Computed values

| Formula | Symmetry | Case | Method | Result |
|---|---|---|---|---|
| Hg₃SeTe₂ | P3m1, No. 156 | on the lattice of Cd3SeTe2 | GGA-PBEsol | ⟨d_NN⟩ 2.717 angstrom; average distance from the Hg site to its 4 nearest neighbors 2.747 angstrom |
| Hf₂ZrN₂ | R-3m, No. 166 | +2.4% biaxial strain in the (10-10) plane, other dimensions held | GGA-PBE | ⟨d_NN⟩ 2.272 angstrom; shortest Zr–neighbor distance in the first coordination shell 2.325 angstrom; longest Zr bond length in the first coordination shell 2.353 angstrom |
| Fe₂Pt₂PdNi₃ | Pmm2, No. 25 | -4.5% uniaxial strain along [001], other dimensions held | GGA-PBEsol | ⟨d_NN⟩ 2.508 angstrom; shortest Ni–neighbor distance in the first coordination shell 2.483 angstrom; longest Ni bond length in the first coordination shell 2.624 angstrom |
| HoAgS2 | I41/amd | on the lattice of HoAgSe2 | GGA-PBEsol | ⟨d_NN⟩ 2.778 angstrom; average distance from the S site to its 6 nearest neighbors 2.848 angstrom |